crystal	space group	system	functional	remark	result
short-circuited capacitor of tetragonal P4mm KNbO3(001) with TiC(001) electrodes	-	17 cation planes thick, ending in NbO2, rock-salt TiC strained to fit the film, abrupt single-domain model	TASK on r2SCAN+rVV10 geometries	the same calculation in r2SCAN+rVV10 missed its lab check; the electrode is strained by up to 8.1%; sensitive to the k-mesh; carriers spilled into the film in r2SCAN+rVV10, so barriers and fields reflect a pinned band edge, not the interface; includes any change in the interface's bonding	n-type SBH difference between polarization states (away from minus toward the electrode) 0.38 eV
third intermediate in the aqueous cleavage of the Sn-O bond of Sn(CH3)(OH)2-OSn(OH)2CH3 (a cluster model of a tin-oxo resist) by oxalic acid	-	3 further explicit waters, etchant at 1 mol/L, a path on which the metal first binds the new group; at this point: with the bond whole and a new group other than water on the metal	ωB97M-V/SMD//B3LYP-D4	-	Sn–O(leaving group) Wiberg bond index 0.39; q_IAO(central Sn) 1.85 e; intrinsic atomic orbital (IAO) charge of the departing oxygen -0.86 e
SiI3N(CH3)2* on the Si-terminated hexagonal MoSi2(10-11) surface	-	-	rev-vdW-DF2	-	intra-adsorbate C–N bond length 1.46 Å; intra-adsorbate N–Si bond length 1.71 Å; r_max(Si–I), adsorbate-internal bonds 2.48 Å
HfSiO4	I41/amd, tetragonal	vacancy–vacancy complex (VO–VHf), q = -3, S = 1/2, approximate Cs symmetry	DFT-HSE06	-	spin population summed over all Hf atoms 0.06 electrons; spin population summed over all O atoms 0.31 electrons; spin population summed over all Si atoms 0.62 electrons
amorphous SiO2 with 4.1 OH per nm²	-	etch step (*O)3Si(OH) + HF(g) + HF(g) → (*O)2SiF(OH) + *OH + HF(g) (HF breaking the Si-O back bond, with a second HF as the proton's relay), at a site where one Si atom starts bonded to O at 1.60, O at 1.63, O at 1.64, O at 1.64 Å, 1.45 nm² cell	r2SCAN+rVV10	one patch of a glass that a learned potential made; one site of one small amorphous model; the surface is metastable, as it has a lower form	net Bader charge on the reacting Si atom at the saddle point 3.33 e; net Bader charge on the reacting O atom at the saddle point -1.58 e
O vacancy with one H inside, in amorphous InZnO (cation ratio In:Zn = 2:1)	-	-	DFT-r2SCAN	a learned potential made the glass; not checked against measurements; in r2SCAN it would probably ionise first at some sites	standard deviation over sites of the lowest single-hop barrier, charge +1, from H on metal to a hydroxyl 0.38 eV; σ(Ea,min) over sites for a single metal-to-metal H hop, q = +1 0.44 eV
gas-phase electron-impact dissociative ionization Rh(C2H4)(CO) + e⁻ → CO⁺ + Rh(C2H4) + 2e⁻	-	-	PBE0-D3(BJ)//ωB97X-D3(BJ)	not checked against measurements	thermodynamic energy threshold E_thr at 0 K 15.84 eV
[Ga(CH3N5)(OH)(H2O)4]2+ cation in aqueous media	-	octahedral, singlet, ligand bound by 1 ring N, protonated at ring N; ligand, in any protonation state: 5-aminotetrazolate	ωB97M-V/SMD//B3LYP-D4 with no outer waters	-	Ga–N(ring) Wiberg bond index 0.45; Wiberg index for the gallium–hydroxide bond 0.65; lowest Wiberg index between gallium and an aqua ligand 0.35; highest WBI among the Ga–H2O bonds 0.36
the aqueous cleavage of the Si-Ge bond of SiH2(GeH3)-GeH3 (a cluster model of SiGe) by H2F3⁻	-	3 further explicit waters, etchant at 1 mol/L, associative path	r2SCAN-D4/SMD//B3LYP-D4	this method missed its lab check; ωB97M-V's barriers for Ge and SiGe are far above those from measured etch rates	Gibbs free energy barrier at 25 °C (largest rise from the reactants or any preceding minimum) 87.9 kJ mol⁻¹; common logarithm of the transition-state theory (TST) rate per bond per second in 1 molar etchant at 25 °C -2.6
a 2-atom Pd cluster on bare β-Mo2N(001)	-	-	DFT-PBEsol	the same calculation in r2SCAN+rVV10 missed its lab check; reactions weren't searched for, so a lower one may exist	relative energy of the surface-bond-cleaving geometry versus the lowest-lying intact geometry -0.34 eV
clean Mo(110)	-	F atom (bonded to 3 Mo of the surface; one of 2 alike) of reacted hexafluorobutadiene (split into C4F4 (on Mo) and 2 × F (on Mo)), adsorbate coverage of 0.89 per nm²	RPBE ΔSCF on r2SCAN+rVV10 geometries	its lab check passed, but had no case like this; other products may be lower	EB(F 1s) (EF = 0, calibrated to one experimental line) 684.54 eV
(-111) facet of monoclinic HfO2 hydroxylated to 2.3 terminal and 2.3 bridging OH sites per nm²	-	band of the antisymmetric Hf-O stretch of O bonded to three Hf (mixed with the skeletal bend at Hf bonded to Cl and six O; one mode per cell) at the reacting site before the step O-H* + O-HfCl3* → (O)2HfCl2* + HCl (earlier: HfCl4 binds at O-H and loses Cl as HCl), slab model with a cell area of 1.3 nm²	DFT-PBEsol	-	mean internuclear distance r of the bonds taking part in the stretch 2.021 Å
adsorbed AlCp(CH3CH(CH2)CH3)2 on the Al–Ir-terminated (110) surface of IrAl	-	-	optB88-vdW//rev-vdW-DF2	the same calculation in rev-vdW-DF2 missed its lab check on binding energies	harmonic free energy of adsorption at 10 Pa and 200 °C -1.31 eV; harmonic free energy of adsorption at 10 Pa and 300 °C -0.96 eV; harmonic free energy of adsorption at 10 Pa and 400 °C -0.60 eV
Ge(100)-(2×1) surface with every surface dimer terminated by one Cl per atom	-	etch step (*Ge)GeCl3 + H(g) → *Ge• + GeHCl3(g) (H• breaking the last Ge-Ge back bond; once the site has reacted with 2 Cl2), in-plane supercell area: 1.28 nm2	r2SCAN+rVV10	includes the strain of a crowded layer	ΔE_ZPE for the barrier measured from the adsorbed state 0.02 eV; ΔZPE of the transition state relative to the separated reactants 0.05 eV; zero-point vibrational energy correction to the adsorption energy before reaction 0.03 eV; zero-point contribution to the reaction energy with reactants and products both at infinite separation 0.20 eV
gaseous AlMe2(NiPr2)	-	-	PBE0-D3(BJ)	-	R(Al-C), central atom-ligand 1.959 Å; R(Al-N), central atom-ligand 1.788 Å; partial charge on the central Al from IAO population analysis 1.11 e; Q_Bader of the central Al 2.33 e
ceria (CeO2)	-	Zn at an interstitial site (Zn_{i})	r2SCAN with HSE06 band edges + a polaron self-interaction correction	a lower state may be missing; such peaks were too low in GaN	peak photon energy emitted if hole capture by the +1 charge state is radiative 2.77 eV